## HfMnO3 (space group R3c), +1.5% (0001) biaxial strain, out-of-plane dimension fixed
PBEsol+U results
largest local spin magnetic moment μ_spin: 4.604 μB

## Cu6SeS5 (space group P3m1), 3 GPa
PBE results
unit-cell parameter a: 3.789 angstrom
unit-cell edge length c: 16.50 angstrom
volumetric mass density: 5.022 g cm⁻³
average nearest-neighbor distance: 2.221 angstrom
shortest center-to-vertex distance in the Cu coordination polyhedron: 2.190 angstrom
maximum distance from Cu to its first-shell neighbors: 2.363 angstrom

## Cd5SSe2Te2 (space group R3m), -4.5% (0001) biaxial strain, out-of-plane dimension fixed
PBE results
average nearest-neighbor distance: 2.613 angstrom
shortest center-to-vertex distance in the Se coordination polyhedron: 2.603 angstrom
maximum distance from Se to its first-shell neighbors: 2.627 angstrom

## Sn9Ni7Sr4 (space group P-4m2)
PBE results
volume: 22.1 Å³/atom

## LiC (space group Immm), biaxially strained by +1% in the (001) plane
HSE06@PBE results
calculated band gap E_g: 4.73 eV

## Bi2Se3, freestanding sheet
LDA results
calculated band gap E_g: 0.77 eV

## Nb6CN2 (space group P-3m1), -3% biaxial strain in the (0001) plane
PBEsol results
volume: 13.0 Å³/atom

## Fe4NaKAs4 (space group Cmmm), AFM, alternating (001) planes
PBE results
near-Fermi-level density of states (DOS, window half-width ≈ 0.2 eV): 0.727 states/eV per atom
spin polarisation near the Fermi level: -65.14 %
largest local spin magnetic moment μ_spin: 1.750 μB
ΔE relative to the FM-initialized calculation: -13.89 meV per Fe atom